First-principles data

When antiperovskite La3InN is calculated with r2SCAN+rVV10, the wavelength (dip in reflectance) is 520 nm and the reflectance (dip in reflectance) is 46 %.
We ran r2SCAN meta-GGA on Au1 Pt1 Y1 (space group No. 107) and found that its states at the Fermi level per eV per atom of its element (Y 4d) is 0.62, its states at the Fermi level per eV per atom of its element (Pt 5d) is 0.13 and its states at the Fermi level per eV per atom of its element (Au 5d) is 0.027.